First-principles data

Task: estimate the DFT-LDA result for ordered AgBSe₀.₅Te₁.₅ in C2 ((001) biaxial strain, ε = +1.5%).
Answer: strain energy 2.805 meV/atom and mean in-plane normal stress in the tension-positive convention 1.332 GPa

Task: estimate the evGW0@r2SCAN result for Hg₃BeS₄ in I4̄2m ((001) biaxial strain, ε = -0.5%).
Answer: computed energy gap 1.38 eV

Q: What does r2SCAN meta-GGA give for LiAgAl2Te3Se in Cm?
A: The highest zone-center phonon frequency of the computed cell is 374.6 cm⁻¹ and the alloy formation enthalpy from the I4̄2m parent compounds LiAgAl₂Se₄ and LiAgAl₂Te₄ is 8.916 meV/atom.

Q: What does r2SCAN meta-GGA give for AuGeAs₂ in C2/m (at 20 GPa) (remark: doubtful)?
A: The average electron speed at the Fermi level is 10.54 10⁵ m/s.

Task: estimate the r2SCAN+D3(BJ)-ATM result for Zn₂PtHf₃ in P3̄m1.
Answer: volume 17.8 Å^3/atom

Task: estimate the r2SCAN meta-GGA result for Cs2RbGaF6 in C2/m.
Answer: isotropic aggregate V_S 1.917 km s⁻¹ and Debye temperature Θ_D from the average sound velocity 238.4 K

Task: estimate the GGA-PBEsol result for Ag3PS4 in Pmn21 (+1% biaxial strain in the (100) plane, other dimensions held) (remark: doubtful).
Answer: static k value 10.2

Task: estimate the PBEsol+SOC result for Au₃Cr in Pm3̄m (remark: not the ground state).
Answer: total magnetic moment per atom 0.00 Bohr magnetons per atom

Task: estimate the PBEsol+SOC result for Ru3Al in Fm-3m (on the lattice of Fe3Al).
Answer: electronic DOS in a window of about ±0.2 eV centered on the Fermi energy 1.031 states/eV per atom

Task: estimate the HSE06 hybrid DFT result for FrCsAg2Te2 in P-3m1.
Answer: density ρ 5.885 g/cm³, avg. NN distance r_NN 3.204 angstrom, unit-cell edge length a 4.861 angstrom, c lattice constant 11.40 angstrom and mean distance between the cesium site and the 12 closest atoms 3.971 angstrom

Task: estimate the optB88-vdW+U result for spinel nickel germanate (at 16 GPa).
Answer: total magnetic moment per atom 0.57 Bohr magnetons per atom

Task: estimate the DFT-LDA result for AgKF₆ in R3̄m.
Answer: computed energy gap 1.37 eV

Q: What does AM05 give for ordered LiBa₀.₅Ca₀.₅Sb in P3̄m1?
A: The volume is 27.3 Å^3/atom.

Task: estimate the rSCAN result for SnCu₂MgSe₄ in I4̄.
Answer: computed lowest direct bandgap 0.259 eV

Q: What does HISS give for GaAl4AsSb4 in R3m (+1.5% biaxial strain in the (0001) plane)?
A: The volume is 28.3 Å^3/atom.

Task: estimate the DFT-LDA result for Sn2S3Se in C2/m.
Answer: enthalpy of formation -0.44 eV atom⁻¹

Task: estimate the MS2 result for Cu₇Ru in Fm3̄m (remark: doubtful: it includes the strain energy of another functional's geometry).
Answer: enthalpy of formation 0.15 eV atom⁻¹

Q: What does SevenNet-0 (machine-learned potential) give for CdPb3Sn2S6 in Pm?
A: The volume is 25.8 Å^3/atom.

Q: What does N12 give for ordered In₀.₈Ga₀.₂P₀.₆As₀.₄ in R3m?
A: The volume is 25.1 Å^3/atom.

Task: estimate the MACE-MPA-0 (machine-learned potential) result for Lu2Rh3Ge in R-3m.
Answer: volume 17.4 Å^3/atom

Q: What does GGA-PBEsol give for Sc₂NS in R3̄m?
A: The electronic DOS in a window of about ±0.4 eV centered on the Fermi energy is 0.316 states/eV per atom and the highest zone-center phonon frequency of the computed cell is 451.9 cm⁻¹.

Q: What does HSE06 hybrid DFT give for AlMnSi in P4/nmm?
A: The total magnetic moment per atom is 1.10 Bohr magnetons per atom.

Q: What does PET-OMat-S (machine-learned potential) give for Al₄PtCo₅La₂ in Cmmm?
A: The incompressibility is 121 GPa.

Task: estimate the r2SCAN+D3(BJ) result for CaMgPd2O6 in Amm2 (remark: without LO-TO splitting).
Answer: maximum zone-center phonon frequency (no LO-TO splitting) 697 cm⁻¹